HSE06 run on Ca5Mg4Al (space group P4/mmm) finished: theoretical band gap = 0.00 eV
r²SCAN+D3(BJ) run on C4H3BrN2 (space group P21/c) finished: lowest optical phonon at the zone centre (negative if imaginary) = 22.92 cm⁻¹